{"formula": "AgHf2N", "sg": "P6_3/mmc", "xc": "r2SCAN+SOC", "formation energy per atom [eV per atom]": -0.93}
{"formula": "CuAgRbCsTe2", "sg": "P-6m2", "case": "2 + 2 superlattice", "xc": "TPSSh", "computed E_gap [eV]": 1.17}
{"formula": "CuLiSrO2", "sg": "P-4m2", "case": "2 + 2 superlattice", "xc": "r²SCAN", "remark": "doubtful: two programs disagree under PBEsol", "hole effective mass mh* harmonically averaged over directions [m_e]": 1.202}
{"formula": "InNaAs", "sg": "C2/m", "xc": "SevenNet-0 (machine-learned potential)", "formation energy per atom [eV per atom]": -0.37}
{"formula": "Fe3Mn3Ge2", "sg": "Pmmn", "case": "2 + 2 superlattice", "xc": "GGA-PBEsol", "remark": "doubtful", "net magnetization [μ_B/atom]": 0.69}
{"formula": "SnPb3Te4", "sg": "C2/m", "xc": "GGA-PBEsol", "atomic volume [Å³ per atom]": 32.9}
{"formula": "ordered Cd0.5Hg0.5CN2", "sg": "R-3m", "case": "2 + 2 superlattice", "xc": "HSE06", "computed E_gap [eV]": 2.36}
{"formula": "NbVRe2B4", "sg": "Amm2", "xc": "r²SCAN", "calculated density [g/cm3]": 11.57, "avg. NN distance rNN [Å]": 2.047, "unit-cell parameter a [Å]": 6.151, "b-axis lattice constant [Å]": 3.126, "unit cell dimension c [Å]": 8.351, "average distance d_avg from Re to the 7 nearest atoms [Å]": 2.340}
{"formula": "Cr4BC", "sg": "P4/mbm", "case": "2 + 2 superlattice", "xc": "GGA-PBEsol", "atomic volume [Å³ per atom]": 8.9}
{"formula": "ordered CoZnSn0.5Ge0.5", "sg": "Amm2", "case": "1 + 1 superlattice", "xc": "SCAN", "computed E_gap [eV]": 0.00}
{"formula": "InCu5", "sg": "P-3m1", "xc": "LDA", "remark": "doubtful: it includes the strain energy of another functional's geometry", "formation energy per atom [eV per atom]": 0.28}
{"formula": "CVMo", "sg": "P-3m1", "case": "2 + 2 superlattice", "xc": "GGA-PBEsol", "formation energy per atom [eV per atom]": -0.35}
{"formula": "FeCoZnSi", "sg": "Pmma", "case": "2 + 2 superlattice", "xc": "PBEsol+DMFT", "computed E_gap [eV]": 0.00}
{"formula": "MgHf2In", "sg": "P4/mmm", "xc": "BLYP", "density of electronic states g(E) within roughly 0.4 eV on either side of the Fermi level [states/eV per atom]": 0.841}
{"formula": "PbAt2", "case": "sheet, two layers, turned 180°, At over At", "xc": "HSE06", "computed lowest direct band-gap energy E_dir [eV]": 2.739}
{"formula": "Ti2Al2N", "sg": "R-3m", "xc": "PET-OMat-S (machine-learned potential)", "atomic volume [Å³ per atom]": 14.5}
{"formula": "RuV5", "sg": "Cmmm", "xc": "GGA-PBEsol", "atomic volume [Å³ per atom]": 12.9}
{"formula": "BiSnTl", "sg": "P3m1", "xc": "optB86b-vdW", "remark": "doubtful: it includes the strain energy of another functional's geometry", "formation energy per atom [eV per atom]": 0.02}
{"formula": "AgLi3H4Se2S2", "sg": "P1", "case": "1 + 1 superlattice", "xc": "HSE06", "atomic volume [Å³ per atom]": 17.7}
{"formula": "Ni3Pt", "sg": "P6_3/mmc", "xc": "GGA-PBEsol", "atomic volume [Å³ per atom]": 11.7}
{"formula": "Sn2Nb3Hf3", "sg": "R32", "case": "1 + 1 superlattice", "xc": "r²SCAN", "atomic volume [Å³ per atom]": 20.1}
{"formula": "AuNi2", "sg": "P-3m1", "xc": "GGA-PBEsol", "formation energy per atom [eV per atom]": 0.18}
{"formula": "Ag2InGaO4", "sg": "P2/m", "case": "1 + 1 superlattice", "xc": "r²SCAN", "hole effective mass mh* harmonically averaged over directions [m_e]": 0.730}
{"formula": "AlTiW2Ta4", "sg": "P4/mmm", "case": "2 + 2 superlattice", "xc": "r2SCAN+SOC", "formation energy per atom [eV per atom]": -0.08}